a-Al$_{2}$O$_{3}$ with a surface OH coverage of 7.2 per nm², full inhibitor layer of (tert-butyl)(dimethylamino)dimethylsilane (bound by SiMe2(tBu)(NMe2) + H* → SiC6H15* + C2H7N), 1.11 nm² supercell, coverage of 1.8 molecules/nm² / ωB97M-V//r2SCAN+rVV10 (remark: r2SCAN+rVV10 missed its lab check on layers' densities and losses; one patch of a glass that a learned potential made; the slab has a lower form; this layer may not form) / layer-averaged reaction energy per molecule -1.30 eV / adsorption reaction energy of the weakest-bound molecule in the layer (negative = exothermic) -1.29 eV